DFT results

crystal, method, remark, result
amorphous Zr0.86Sc0.08Hf0.06O1.601N0.239, r2SCAN with HSE06's shift, a learned potential made the glass, theoretical Tauc gap 3.983 eV; refractive index at 633 nm 2.292
amorphous Y40O60, r2SCAN+rVV10, a learned potential made the glass, density 5.09 g/cm³